DFT results

silicon-rich hydrogenated amorphous silicon nitride (SiN:H) with 13% H (modelled as Si52N56H16), reaction Si-H + NH3 → Si-NH2 + H2 of one molecule with one Si-H bond, at one 1.48 Å bond picked as typical, with the attacked Si bonded to H at 1.48, N at 1.75, N at 1.76 and Si at 2.25 Å, and the leaving H to 1 Si, with the molecule beside it, before it reacts; r2SCAN+rVV10 (remark: the glass is a bond-switching model); distance between the attacked Si and the leaving H: 1.48 Å; r(Si_attacked–N_molecule): 3.75 Å; N–H distance (N from the molecule, H the transferred atom): 1.02 Å; H–H distance between the leaving and transferred atoms: 3.71 Å